Calculated properties

transition-state theory on rev-vdW-DF2//r2SCAN+rVV10 gives the reaction O-AlMe2* + H2O + H2O → O-AlMe(OH)* + CH4 + H2O (co-reactant's ligand exchange; following O-H* + AlMe3 → O-AlMe2* + CH4; the grafted Al is bonded to one O and one OH of the surface) on OH-terminated α-cristobalite SiO₂(101), 4.9 single SiOH/nm² (1.63 nm² surface cell) (remark: r2SCAN+rVV10 missed its lab check on barriers; other bonds change too) a log10 of the rate constant in s⁻¹ from the adsorbed state at 100 °C of 6.0, a log10 of the rate constant in s⁻¹ from the adsorbed state at 200 °C of 7.5, a log10 of the rate constant in s⁻¹ from the adsorbed state at 300 °C of 8.4 and a log10 of the rate constant in s⁻¹ from the adsorbed state at 400 °C of 9.1.
transition-state theory on RPBE//r2SCAN+rVV10 gives the etch step I(g) → I (on the site's own Ge), with the surface's Ge-I parted (the first reaction of I• near the Ge-Si back bond of (*Si)GeI3) on Si(111), with one H on each top Si atom (1.15 nm² cell) (remark: r2SCAN+rVV10 missed its lab check on barriers; a barrierless path may exist; another bond may react more easily; semilocal DFT tends to lower or remove radicals' barriers) a log10 of the rate constant (s⁻¹) from the adsorbed state at 25 °C of -0.8 and a log10 of the rate constant (s⁻¹) from the adsorbed state at 250 °C of 4.9.
transition-state theory on rev-vdW-DF2//r2SCAN+rVV10 gives the reaction H* + H* → H2(g) (recombinative desorption) at neighbouring atoms of two dimers in one row (Si-H and Ge-H) on otherwise clean Si₀.₅Ge₀.₅(001)-(2×1) coherently strained to Si (−2.0% strain) (2.36 nm² surface cell) (remark: r2SCAN+rVV10 missed its lab check on barriers; a higher saddle may lie on the way; one random arrangement of the alloy) a log10 of the rate constant in s⁻¹ at 400 °C of 1.1, a log10 of the rate constant in s⁻¹ at 600 °C of 4.1, a log10 of the rate constant in s⁻¹ at 800 °C of 6.0 and a log10 of the rate constant in s⁻¹ at 1000 °C of 7.3.
transition-state theory on ωB97M-V//r2SCAN+rVV10 gives the reaction N-H* + Ru(EtCp)(dmpd) → N-Ru(EtCp)* + Hdmpd (first ligand exchange; dmpd = 2,4-dimethylpentadienyl) on NH₂/NH-terminated β-Si₃N₄(0001) (6.0 NH₂ nm⁻², 6.0 NH nm⁻²) (1.50 nm² surface cell) (remark: r2SCAN+rVV10 missed its lab check on barriers; the products lie above the transition state) a log10 of the rate constant in s⁻¹ from the adsorbed state at 100 °C of -14.2, a log10 of the rate constant in s⁻¹ from the adsorbed state at 200 °C of -8.5, a log10 of the rate constant in s⁻¹ from the adsorbed state at 300 °C of -4.8 and a log10 of the rate constant in s⁻¹ from the adsorbed state at 400 °C of -2.2.
transition-state theory on r2SCAN+rVV10 gives the ligand transfer F* + Hhfac → hfac* + HF, which hands hfac to a top Hf atom (originally bonded to 6 F) on (1̄11) surface of HfF₄ (1.78 nm² surface cell) (remark: this method missed its lab check on barriers) a log10 of the rate constant (s⁻¹) from the adsorbed state at 150 °C of 4.7, a log10 of the rate constant (s⁻¹) from the adsorbed state at 250 °C of 6.1 and a log10 of the rate constant (s⁻¹) from the adsorbed state at 350 °C of 7.1.
transition-state theory on HSE06-D3(BJ)//r2SCAN+rVV10 predicts that the reaction Cl* + H* → HCl(g) (recombinative desorption) at neighbouring atoms of two dimers in one row (Si-Cl and Si-H) on otherwise H-covered Si(001)-2×1, with one C atom in the nearest like top site that isn't bonded to the site (2.36 nm² cell) (remark: r2SCAN+rVV10 missed its lab check on barriers; a lower path may exist; the products lie above the transition state) has a log10 of the rate constant in s⁻¹ at 400 °C of -8.0, a log10 of the rate constant in s⁻¹ at 600 °C of -2.9, a log10 of the rate constant in s⁻¹ at 800 °C of 0.2 and a log10 of the rate constant in s⁻¹ at 1000 °C of 2.4.
transition-state theory on r2SCAN+rVV10 gives the reaction O-GaMe2* → O-Ga(CH2)* + CH4 (hydrogen transfer between ligands; following O-H* + GaMe3 → O-GaMe2* + CH4; the grafted Ga is bonded to one O and one OH of the surface) on hydroxylated β-Ga2O3(010), with 5.8 terminal OH and 5.8 bridging OH per nm² (1.37 nm² cell) (remark: not checked against measurements; a lower path may exist; other bonds change too) a log10 of the rate constant in s⁻¹ at 100 °C of -22.1, a log10 of the rate constant in s⁻¹ at 200 °C of -14.6, a log10 of the rate constant in s⁻¹ at 300 °C of -9.8 and a log10 of the rate constant in s⁻¹ at 400 °C of -6.3.
transition-state theory on r2SCAN+rVV10 gives the ligand transfer F* + Si(CH3)4 → CH3* + SiF(CH3)3, which hands CH3 to a top Sc atom (originally bonded to 5 F) on ScF3(100) at its fivefold site (1.62 nm² cell) (remark: this method missed its lab check on barriers; the products lie above the transition state) a log10 of the rate constant (s⁻¹) from the adsorbed state at 150 °C of -8.8, a log10 of the rate constant (s⁻¹) from the adsorbed state at 250 °C of -4.8 and a log10 of the rate constant (s⁻¹) from the adsorbed state at 350 °C of -2.0.
transition-state theory on rev-vdW-DF2//r2SCAN+rVV10 gives the ligand transfer O* + MoF6 → O-MoF5* + F*, which hands F to a top Zn atom (originally bonded to 3 O) on bare wurtzite ZnO(10-10) (1.34 nm² cell) (remark: not checked against measurements; a higher saddle may lie on the way; the saddle may be that of another motion) a log10 of the rate constant (s⁻¹) from the adsorbed state at 150 °C of 10.3, a log10 of the rate constant (s⁻¹) from the adsorbed state at 250 °C of 10.8 and a log10 of the rate constant (s⁻¹) from the adsorbed state at 350 °C of 11.2.
transition-state theory on rev-vdW-DF2//r2SCAN+rVV10 gives the etch step *WCl4 + *Cl → WCl5(g) (the W is an adatom, and takes Cl from the terrace) on (110) surface of tungsten carrying 3.5 Cl per nm² on the terrace (1.13 nm² surface cell) (remark: not checked against measurements; the products lie above the transition state) a log10 of the rate constant in reciprocal seconds for surmounting the barrier from the start of the path, at 25 °C of -3.7, a log10 of the rate constant in reciprocal seconds for surmounting the barrier from the start of the path, at 250 °C of 3.3 and a log10 of the rate constant in reciprocal seconds for surmounting the barrier from the start of the path, at 600 °C of 7.0.
transition-state theory on r2SCAN+rVV10 predicts that the etch step *Hf + *NH2 + HF(g) + NH3(g) → *Hf-F + NH3(g) + NH3(g) (HF turning NH2 into NH3, with NH3 as the proton's relay) on aminated monoclinic-phase HfO₂(001) whose surface holds 3.8 bridging NH₂ and 3.8 bridging OH per nm² (1.06 nm² surface cell) (remark: not checked against measurements; a lower path may exist; the products lie above the transition state; the surface is metastable, as it has a lower form) has a log10 of the rate constant (s⁻¹) from the adsorbed state at 25 °C of 10.9, a log10 of the rate constant (s⁻¹) from the adsorbed state at 250 °C of 11.6 and a log10 of the rate constant (s⁻¹) from the adsorbed state at 600 °C of 11.9.
transition-state theory on HSE06-D3(BJ)//r2SCAN+rVV10 gives the reaction O-H* + BCl3 → O-BCl2* + HCl (first ligand exchange) on hydroxylated α-Al2O3(0001), with 15.3 bridging OH per nm² (1.37 nm² cell) (remark: r2SCAN+rVV10 missed its lab check on barriers; the products lie above the transition state) a log10 of the rate constant in s⁻¹ from the adsorbed state at 100 °C of 8.8, a log10 of the rate constant in s⁻¹ from the adsorbed state at 200 °C of 9.6, a log10 of the rate constant in s⁻¹ from the adsorbed state at 300 °C of 10.2 and a log10 of the rate constant in s⁻¹ from the adsorbed state at 400 °C of 10.6.